Q: What does r2SCAN with HSE06 band edges give for an Al-on-Ti substitution in Pb4Zr3TiO12 (P1, No. 1)?
A: The number of unpaired electrons in the 0 charge state is 1 and the number of unpaired electrons in the -1 charge state is 0.00.

Q: What does r2SCAN with HSE06 band edges give for a Nb vacancy in Ba4Nb2TeO12 (R3m, No. 160) (3a (0, 0, 0.29))?
A: The number of unpaired electrons in the -2 charge state is 1 and the number of unpaired electrons in the -3 charge state is 0.00.

Task: estimate the r2SCAN with HSE06 band edges result for an O vacancy in LiInMo3O8 (P3m1, No. 156) (Wyckoff position 3d (0.16, 0.84, 0.78)).
Answer: number of unpaired electrons in the -2 charge state 2

Task: estimate the r2SCAN with HSE06 band edges result for V vacancy in Ca3VN3 (Cmcm).
Answer: number of unpaired electrons in the +1 charge state 2

Q: What does r2SCAN with HSE06 band edges give for a Cl-on-O substitution in CaGa2O4 (Pna21, No. 33) (4a (0.09, 0.13, 0.52))?
A: The number of unpaired electrons in the +1 charge state is 0.00, the number of unpaired electrons in the 0 charge state is 1 and the number of unpaired electrons in the -1 charge state is 0.00.

Q: What does r2SCAN+rVV10 with HSE06 band edges give for a Ti-on-vanadium substitution in α-V2O5?
A: The number of unpaired electrons in the +1 charge state is 0.00.

Q: What does r2SCAN with HSE06 band edges give for a Na-on-Si substitution in zinc-blende GeSi (F-43m, No. 216)?
A: The number of unpaired electrons in the -3 charge state is 0.00.

Q: What does r2SCAN with HSE06 band edges give for interstitial N in orthorhombic ZnSiN2 (Pna21)?
A: The number of unpaired electrons in the -3 charge state is 0.00.

Q: What does r2SCAN with HSE06 band edges give for an O vacancy in cubic double perovskite Ba2MgWO6 (remark: further charges may be stable)?
A: The number of unpaired electrons in the 0 charge state is 2.

Q: What does r2SCAN with HSE06 band edges give for an In vacancy in InSbO4 (P21/c, No. 14)?
A: The number of unpaired electrons in the +3 charge state is 2.

Q: What does r2SCAN with HSE06 band edges give for a W-on-Ta substitution in trirutile ZnTa2O6?
A: The number of unpaired electrons in the -3 charge state is 2.

Task: estimate the r2SCAN with HSE06 band edges result for a Nb vacancy in BaNb2O6 (Pbam, No. 55).
Answer: number of unpaired electrons in the -1 charge state 2

Q: What does r2SCAN+rVV10 with HSE06 band edges give for a Mg-on-Cu substitution in sulvanite-type Cu3VTe4 (remark: further charges may be stable)?
A: The number of unpaired electrons in the -1 charge state is 2.

Q: What does r2SCAN with HSE06 band edges give for a La vacancy in monoclinic LaTaO4 (P21/c, No. 14)?
A: The number of unpaired electrons in the +1 charge state is 0.00.

Task: estimate the r2SCAN with HSE06 band edges result for an interstitial H atom in Mg3ZnO4 (Cmmm, No. 65).
Answer: number of unpaired electrons in the +1 charge state 0.00, number of unpaired electrons in the 0 charge state 1 and number of unpaired electrons in the -1 charge state 0.00

Task: estimate the r2SCAN with HSE06 band edges result for a native O interstitial in AuAsO4 (C2/c, No. 15).
Answer: number of unpaired electrons in the +2 charge state 2

Task: estimate the r2SCAN with HSE06 band edges result for Zr vacancy in monoclinic ZrO2 (P21/c).
Answer: number of unpaired electrons in the +4 charge state 2

Task: estimate the r2SCAN with HSE06 band edges result for O on F's site in Ca7NbSi4O17F (Pc).
Answer: number of unpaired electrons in the +1 charge state 0.00, number of unpaired electrons in the 0 charge state 1 and number of unpaired electrons in the -1 charge state 0.00

Q: What does r2SCAN with HSE06 band edges give for a Mg-on-Cu substitution in sulvanite Cu3NbS4 (P-43m, No. 215)?
A: The number of unpaired electrons in the -1 charge state is 2.

Task: estimate the r2SCAN with HSE06 band edges result for Mg vacancy in CaMg3SiN4 (I41/a) (site 16f at 0.02 0.09 0.06).
Answer: number of unpaired electrons in the +2 charge state 2

Task: estimate the r2SCAN with HSE06 band edges result for Ca vacancy in CaGe2O5 (Pbam).
Answer: number of unpaired electrons in the +4 charge state 2

Task: estimate the r2SCAN with HSE06 band edges result for a Ti vacancy in SrTiSiO5 (C2/c, No. 15) (remark: further charges may be stable).
Answer: number of unpaired electrons in the 0 charge state 2

Task: estimate the r2SCAN with HSE06 band edges result for a N-on-Te substitution in frohbergite (FeTe2).
Answer: number of unpaired electrons in the -1 charge state 2

Q: What does r2SCAN with HSE06 band edges give for Zr on Y's site in YB3O6 (Ibam)?
A: The number of unpaired electrons in the -1 charge state is 2.